1. reidite (ZrSiO₄), substitutional Ir on the Zr site (Ir_{Zr}), substituted fraction x = 1/8: PBEsol cell spin magnetic moment 1 μB, max. atomic spin moment ms 0.511 μB
2. N₂H₃I₃ (P2₁/m, No. 11), substitutional Ge on the N site (Ge_{N}) (4-fold site), substituted fraction x = 1/8: r2SCAN+rVV10 (remark: doubtful) cell spin magnetic moment 0.002 μB, max. atomic spin moment ms 0.000 μB
3. pyrite-type PbO₂, substitutional Al on the Pb site (Al_{Pb}), substituted fraction x = 1/16: Hartree-Fock cell spin magnetic moment 1 μB, max. atomic spin moment ms 0.602 μB
4. Al₆As₅Sb (P3m1, No. 156), substitutional Ti on the Al site (Ti_{Al}) (site 6 of 6), substituted fraction x = 1/24: r2SCAN+D3(BJ) cell spin magnetic moment 1 μB, max. atomic spin moment ms 0.777 μB
5. RaCa₂Sb₂ (P3̄m1, No. 164), substitutional S on the Sb site (S_{Sb}), substituted fraction x = 1/12: HSE06 (remark: doubtful) cell spin magnetic moment 0.500 μB, max. atomic spin moment ms 0.011 μB
6. WAlO₄ (C2/m, No. 12), substitutional Mo on the Al site (Mo_{Al}), substituted fraction x = 1/8: optB86b-vdW cell spin magnetic moment 3.004 μB, max. atomic spin moment ms 2.034 μB
7. cubic Zn₃N₂, substitutional Fe on the Zn site (Fe_{Zn}), substituted fraction x = 1/24: r2SCAN+rVV10 cell spin magnetic moment 4.074 μB, max. atomic spin moment ms 3.220 μB
8. 2H-CrS₂, substitutional Al on the Cr site (Al_{Cr}), substituted fraction x = 1/8: rVV10 cell spin magnetic moment 2.949 μB, max. atomic spin moment ms 0.978 μB